Calculated properties

When magnesium tetraboride in Pnma (+1.2% biaxial strain in the (001) plane) is calculated with r2SCANh, the theoretical smallest direct gap is 1.177 eV.
When lanthanum lead iodide (La2PbI2) in R-3m (+1% biaxial strain in the (001) plane, other dimensions held) is calculated with rev-vdW-DF2, the hole mass (harmonic mean over directions) is 0.623 m_e, the median energy of the optical transitions is 1.241 eV, the energy relative to the unstrained cell is 1.490 meV/atom and the mean in-plane stress, positive in tension is 0.609 GPa.
We ran DFT (r2SCAN) on intermetallic V6Cu3Ag in Amm2 and found that its longest distance from Ag to its first shell of neighbours is 3.042 Å.
When Mn6Si in R-3m is calculated with DFT (r2SCAN) (remark: doubtful), the density of states within about 0.2 eV of the Fermi level is 0.635 states/eV per atom, the spin polarisation near the Fermi level is -14.84 % and the largest spin moment on one atom is 3.654 μB.
We ran DFT-PBEsol on tungsten ruthenium nitride (W3RuN4) in Fmm2 and found that its volume is 10.2 Å³/atom.
When MnP-type molybdenum monoarsenide (+2% biaxial strain in the (001) plane) is calculated with DFT (r2SCAN), the lattice constant a is 6.159 Å, the lattice constant b is 3.448 Å, the lattice constant c is 6.263 Å, the density is 8.533 g/cm³, the mean distance to the nearest neighbour is 2.548 Å and the shortest distance from Mo to its first shell of neighbours is 2.548 Å.
We ran vdW-DF-cx on intermetallic NbWMo4 in Cmmm and found that its density of states within about 0.2 eV of the Fermi level is 0.507 states/eV per atom.
When LaVSe4 in I41/a is calculated with AM05, the hole mass (harmonic mean over directions) is 1.005 m_e.
When FeAlSi2 in Cmcm (+4.5% uniaxial strain along [001]) is calculated with DFT-PBEsol, the volume is 13.2 Å³/atom.
When InSb3S3Te3 in Pm is calculated with GW (G0W0 from r2SCAN), the theoretical band gap is 0.40 eV.
We ran SevenNet-l3i5 (machine-learned potential) on intermetallic Pd2NiIn4 in R-3m and found that its formation energy is -0.27 eV/atom.
When CdGa4As4Se in Cm (on the lattice of CdGa4P4Se) is calculated with B3LYP, the theoretical smallest direct gap is 2.049 eV.
When Sn3SeTe2 in P-3m1 is calculated with LAK, the volume is 32.9 Å³/atom.
When intermetallic Ta2Ni5Pd5 in Pmmm is calculated with BEEF-vdW, the density of states within about 0.4 eV of the Fermi level is 0.797 states/eV per atom.
When barium lutetium lithium telluride (BaLuLiTe3) in P2_1/m is calculated with r2SCAN0, the theoretical smallest direct gap is 2.463 eV.
We ran DFT-PBEsol on trizinc diantimonide in R-3c and found that its volume is 21.4 Å³/atom.